{"compound": "Cd4SSe2Te", "space_group": "R3m", "system": "-1% biaxial strain in the (10-10) plane", "method": "Stillinger-Weber (force field)", "volume per atom [Å3/atom]": 28}
{"compound": "Rh3Pd2PtO6", "space_group": "C2/m", "method": "HSE12s", "density of states within about 0.4 eV of the Fermi energy [states/eV per atom]": 0.076, "highest zone-center phonon frequency of the computed cell [cm⁻¹]": 750.7, "formation energy referenced to the R-3m phases of RhPdO2 and RhPtO2 [meV/atom]": 4.221}
{"compound": "Al3PAs2", "space_group": "P3m1", "method": "PET-OMAD-S (machine-learned potential)", "ΔEf [eV/atom]": -0.5}
{"compound": "Zn2CdHgS4", "space_group": "P-42m", "method": "DFT (PBEsol)", "remark": "doubtful", "average electronic part of the relative permittivity": 7.199, "n_avg (long-wavelength limit, mean over directions)": 2.683}